HSE06 with spin–orbit coupling run on Th2B2C3 (Pnnm) finished: S_undoped(300 K) with DOS scattering = -9 μV/K
r2SCAN+U run on ZnV0.25Al1.75O4 (I41/amd), random alloy finished: mean magnitude of m_s(V) inside atomic spheres = 1.52 μB
r2SCAN+rVV10 run on Rb2Au2PaTe4 (C2/m) finished: EFG asymmetry parameter η at the Rb site = 0.88, main component V_zz of the EFG tensor at Au = 40.9 ×10²¹ V/m², EFG asymmetry parameter η at the Au site = 0.29
r²SCAN run on NaLi4AuO4 (C2/m), gold-197 Mössbauer spectra finished: QS(Au) = 1.95 mm/s, main component V_zz of the EFG tensor at Au = 18.3 ×10²¹ V/m², EFG asymmetry parameter η at the Au site = 0.19
r2SCAN with HSE06 band edges run on α-NaFeO2-type SrHfN2 (R-3m), interstitial N (remark: further charges may be stable) finished: (3+/2+) defect level above the top of the valence band = 0.11 eV, (+/−) defect level below the bottom of the conduction band = 0.34 eV
r²SCAN run on PdAuZn (I4mm), 197Au Mössbauer spectrum finished: QS(Au) = -0.33 mm/s, main component V_zz of the EFG tensor at Au = -3.11 ×10²¹ V/m², EFG asymmetry parameter η at the Au site = 0.00
HSE06 with spin–orbit coupling run on SrCuScS3 (Cmcm) finished: S_undoped(900 K) = -186 μV/K
r²SCAN run on Ba6Sr8Ir (R-3) finished: absolute value of the nuclear quadrupole coupling constant of iridium = 18.4 MHz, highest NQR transition frequency for Ir = 9.22 MHz
r²SCAN run on Ba4Pt2Au5 (P2/m) finished: main component V_zz of the EFG tensor at Pt = 24.1 ×10²¹ V/m², EFG asymmetry parameter η at the Pt site = 0.35
r2SCAN+rVV10 run on La4CoBr5 (C2/m) finished: minimum La–Co interatomic distance = 2.40 Å, minimum La–Br interatomic distance = 2.98 Å
r²SCAN run on La2AuAl6Ge4 (R-3m) finished: main component V_zz of the EFG tensor at Au = 5.98 ×10²¹ V/m², EFG asymmetry parameter η at the Au site = 0.00, absolute value of the nuclear quadrupole coupling constant of gold = 79.1 MHz, highest NQR transition frequency for Au = 39.6 MHz
r2SCAN+rVV10 run on AgAuTe2 (Immm) finished: main component V_zz of the EFG tensor at Au = 20.7 ×10²¹ V/m², EFG asymmetry parameter η at the Au site = 0.31, absolute value of the nuclear quadrupole coupling constant of gold = 274 MHz, highest NQR transition frequency for Au = 139 MHz
r2SCAN with spin–orbit coupling run on TaFeRhAl (F-43m) finished: orbital moment per Fe atom (M ∥ c) = 0.043 μB, orbital moment per Rh atom (M ∥ c) = 0.020 μB, rhodium orbital moment m_orb for S ∥ a = 0.006 μB
r2SCAN with spin–orbit coupling run on Ti2Fe3Ge (P6_3/mmc) finished: orbital moment per Ti atom (M ∥ c) = -0.018 μB, orbital moment per Fe atom (M ∥ c) = 0.045 μB, titanium orbital moment m_orb for S ∥ a = -0.027 μB, iron orbital moment m_orb for S ∥ a = 0.050 μB
r²SCAN run on Cm (Fm-3m) finished: b* coordinate in CIELAB colour space = 4, CIE 1976 a,b chroma = 4
r2SCAN with HSE06 band edges run on Na3BP2 (P2_1/c), boron self-interstitial (B(i)), in the growth that favours it most (remark: further charges may be stable) finished: formation energy ΔE_f with the Fermi level at the center of the bandgap = 2.51 eV
r²SCAN run on MgPdAu2 (P4/mmm), gold-197 Mössbauer spectra finished: QS(Au) = -1.48 mm/s, main component V_zz of the EFG tensor at Au = -13.0 ×10²¹ V/m², EFG asymmetry parameter η at the Au site = 0.67
r2SCAN with spin–orbit coupling run on HfAl4C4 (P-3m1) (remark: The undoped crystal's own electrons and holes change the coefficient by 10 μV/K or more up to 10²¹ per cm³ at 300 K, up to 10²¹ at 600 K and up to 10²¹ at 900 K, and the second set's often at heavier doping and lower temperature too. Those values, of which some even have their sign reversed, hang on the overlap, and on giving electrons and holes the same relaxation time. r2SCAN can close a real gap) finished: intrinsic electrical conductivity in the c direction divided by the relaxation time at 300 K = 2.4 ×10¹⁸ per Ω m s, intrinsic electrical conductivity in the c direction divided by the relaxation time at 600 K = 2.5 ×10¹⁸ per Ω m s, intrinsic electrical conductivity in the c direction divided by the relaxation time at 900 K = 2.3 ×10¹⁸ per Ω m s
r2SCAN shifted to the HSE06 gap run on Ce2H4S (R-3m) finished: computed optical absorption onset relative to E_g = 0.02 eV, maximum theoretical PV efficiency for a 0.5-micrometer-thick absorber (direct absorption only) = 8.8 %
HSE06 run on amorphous Si3N4, interstitial C (remark: this method failed its lab check in oxides; a learned potential made the glass) finished: site-to-site standard deviation of the ε(+1/-1) transition level relative to the valence band maximum = 0.35 eV
r2SCAN+rVV10 run on BaSrRu2Si2 (P4mm) finished: DOS at E_F = 0.42 per eV per atom
r²SCAN run on scheelite-type KTcO4, at 300 K finished: Wigner coherence term as a percentage of total κ_L = 18
DD-RSH-CAM run on Ba3CaSi2 (Ibam), silicon vacancy (V(Si)) (remark: further charges may be stable) finished: (2+/+) defect level above the top of the valence band = 0.16 eV, (2+/+) defect level below the bottom of the conduction band = 0.07 eV
r2SCAN with spin–orbit coupling run on MoSeS (P-6m2) (remark: The undoped crystal's own electrons and holes change the coefficient by 10 μV/K or more up to 10¹⁸ per cm³ at 600 K and up to 10¹⁹ at 900 K, and the second set's often at heavier doping and lower temperature too. Those values hang on the gap, and on giving electrons and holes the same relaxation time. r2SCAN usually makes a gap too narrow. HSE06 gives these bands a gap of 0.97 eV) finished: S_undoped(300 K) with DOS scattering = 281 μV/K, S_undoped(600 K) with DOS scattering = -34 μV/K